{"compound": "Al5Ag3", "space_group": "P4/mmm", "method": "PET-OMAD-S (machine-learned potential)", "wavenumber of the lowest-lying optical phonon at the Brillouin zone centre (negative if imaginary) [cm^-1]": 41.73}